HSE run on 3C-SiC [F4̄3m, no. 216], H–P complex (Hᵢ–P_Si), 3C polytype, charge +1, spin 1/2, about C3v symmetry, nucleus: H with 1 C at 1.09 Å and 1 P at 1.72 Å, part of the defect, 1.72 Å from the atom with the most spin (remark: this charge is never the stable one) finished: smallest-magnitude principal value of the ¹H hyperfine tensor = 12.4 MHz, ¹H hyperfine parameter A_2 (principal values ordered by magnitude) = -31.0 MHz, largest-magnitude principal value of the ¹H hyperfine tensor = -31.0 MHz
r²SCAN+rVV10 with HSE06 band edges run on rhombohedral Bi2Te3 [R-3m], interstitial Ar (remark: a lower state may be missing; this method missed its lab check) finished: only thermodynamically stable charge state = 0.00 e
r²SCAN run on Ti diffusion along the coincidence interface of Cu(111) with bcc Ta(110), matched at 14:10 surface cells, rotated by 10.2°, Ta strained by 3.1% and -2.7% (remark: this method missed its lab check; an idealized interface) finished: E_segr vs the solute in its ground-state site in bulk Cu (<0 = bound) = -0.33 eV
r²SCAN run on amorphous indium zinc oxide with an atomic In:Zn ratio of 5:1, O atom (bonded to 2 In and 1 Zn; 3.25 Å from the defect) at interstitial H (charge -1; as H on metal; nearest metals In at 1.8 Å, In at 2.3 Å, In at 2.4 Å, In at 3.6 Å and In at 3.7 Å) (remark: not checked against measurements; a learned potential made the glass; usually not the lowest form at this charge; includes a lasting rearrangement of the glass; without the cell's charged background, about 0.2 eV higher per unit of positive charge; with the core hole its sign may differ) finished: O 1s binding energy shift in the initial-state approximation, relative to the O mean in the pristine film = -0.33 eV, change in the atom's initial-state O 1s binding energy on introducing the defect = 0.14 eV